r²SCAN run on Al3BN4 (space group P-43m), +3.6% (001) biaxial strain finished: reciprocal of the direction-averaged inverse hole effective mass = 0.748 m_0, strain-induced change in total energy = 25.85 meV per atom, mean in-plane stress σ∥ (positive = tensile) = 11.95 GPa